Simulation summary

formula	case	functional	remark	result
silanol-terminated SiO2(101) in the α-cristobalite structure, αOH = 4.9 OH/nm² (single silanols only)	reaction O-H* + SiCl4 → O-SiCl3* + HCl (first ligand exchange), 1.63 nm² cell	ωB97M-V//r²SCAN+rVV10	r2SCAN+rVV10 missed its lab check on barriers	surface reaction barrier from the adsorbed reactant, E_act 0.92 eV; energy of the transition state above the separated reactants 0.47 eV; reverse barrier height with respect to the products in their adsorbed state 1.41 eV; overall kinetic barrier for reaction and desorption (largest cumulative climb between any state and a later one) 0.92 eV
bare monoclinic HfO2(-111)	F atom (in C4F5; bonded to C; F-C 1.38 Å; one of 2 alike) of reacted hexafluorobutadiene (split into C4F5 (on Hf and O) and F (on Hf)), coverage 0.76 per nm²	PBEsol ΔSCF on r²SCAN+rVV10 geometries	not checked against measurements; other products may be lower	F 1s core-level shift relative to F bonded to C in gas-phase C4F6 (heavy-atom neighbor at 1.31 Å) -2.75 eV
step in which adsorbed MoO2Cl2 and adsorbed H react to give adsorbed MoO2Cl and adsorbed HCl on Mo(321)	-	optB88-vdW//rev-vdW-DF2	this method puts whole depositions too far uphill	ΔEr (each adsorbed species calculated separately) 2.13 eV
a-InGaZnO4 obtained at a quenching rate of 3 K ps⁻¹	In atom (bonded to 6 O at 2.10 to 2.29 Å), defect-free, quenched sample 8	LAK on r²SCAN geometries	such values missed their lab check, which had only other elements; a learned potential made the glass	¹¹⁵In quadrupole coupling C_Q (eQV_zz/h) -259 MHz
hydroxylated α-Al2O3(0001), with 15.3 bridging OH per nm²	Al atom (in C3H7AlO; bonded to O, and to 3 O of the surface) of the adsorbed product of the step O-H* + O-AlMe(OiPr)* → (O)2Al(OiPr)* + CH4 (earlier: AlMe2(OiPr) monomer binds at O-H and loses Me as CH4), coverage 0.73 per nm²	r²SCAN on r²SCAN+rVV10 geometries	the product may have lower forms	Bader atomic charge q(Al) in the electronic ground state 2.47 e; final-state partial charge on Al from Bader analysis, including the charge of the core hole 2.94 e; Bader electron gain ΔN of the adsorbate in response to core ionization (overestimates the transferred charge) 0.36
aqueous Si(OH)3-CH2SiH3 + HF2⁻ reaction (Si-C bond broken, SiC or SiCO cluster model)	6 further explicit waters, etchant at 1 mol/L, associative path	PBE0-D3(BJ)/SMD//B3LYP-D4	this method missed its lab check; the change with temperature is unreliable	base-10 logarithm of the per-bond Eyring rate in s⁻¹ at 80 °C and an etchant concentration of 1 mol L⁻¹ -9.9
β-Si3N4(0001) with 6.0 NH2 and 6.0 NH per nm²	Cl atom (in BClH2N; bonded to B) of the adsorbed product of the step N-BCl2* + NH3 → N-BCl(NH2)* + HCl (earlier: BCl3 binds at N-H and loses Cl as HCl), coverage 0.67 per nm²	r²SCAN ΔSCF on r²SCAN+rVV10 geometries	not checked against measurements; the product may have lower forms	Cl 2p3/2 binding energy shift relative to Cl bonded to B in gas-phase BCl3 -3.24 eV; initial-state term of ΔEB(Cl 2p3/2) relative to Cl attached to B in BCl3 gas -2.26 eV; final-state contribution to the Cl 2p3/2 core-level shift relative to Cl bonded to B in gas-phase BCl3 -0.98 eV
gas-phase dissociative ionization e⁻ + SnMe(NH2)2 → SnMe(NH2)⁺ + NH2 + 2 e⁻	-	PBE0-D3(BJ)//ωB97X-D3(BJ)	not checked against measurements	0 K thermochemical threshold energy 9.53 eV
adsorbate-free Ru(0001)	surface Ru atom (bonded to 9 Ru, and to S of the adsorbate; level with the adsorbate-free surface's top heavy atom) beside reacted PhSH (split into C6H5S (on Ru) and H (on Ru)), coverage 0.99 per nm²	PBEsol ΔSCF on r²SCAN+rVV10 geometries	its lab check passed, but had no case like this; other products may be lower	binding energy of the Ru 3d5/2 photoemission line (zero at the Fermi level, calibrated using one measured line) 279.78 eV; ΔBE(Ru 3d5/2) vs. the substrate peak -0.21 eV
complexation reaction [PbF2(H2O)] + F⁻ ⇌ [PbF3]⁻ + H2O in aqueous solution	-	LC-ωPBE-D3(BJ)/SMD//B3LYP-D4 with no outer waters	the same calculation in ωB97M-V/SMD missed its lab check; the method's mean absolute error on like measurements is 8.8 log units	log K for binding at 25 °C 11.4
clean tungsten (110) surface	reaction MoCl5 → MoCl4* + Cl* at a full inhibitor layer of benzotriazole (bound by benzotriazole → C6H5N3*; 2.0 per nm²), 1.48 nm² cell	optB88-vdW//r²SCAN+rVV10	not checked against measurements; an unconfirmed saddle; the inhibitors move aside, over an unknown barrier	saddle-point energy relative to the isolated reactants -4.71 eV; inhibitor-induced shift in transition-state energy (inhibited minus uninhibited surface, each at its best site) 1.28 eV
otherwise H-terminated Si(110)	reaction Cl* + H* → HCl(g) (recombinative desorption) at two bonded surface atoms (Si-Cl and Si-H), 1.25 nm² cell	HSE06-D3(BJ)//r²SCAN+rVV10	not checked against measurements	reaction energy including product desorption 3.06 eV; reaction energy ΔE before by-product desorption, products adsorbed 2.72 eV; E_des (product) 0.33 eV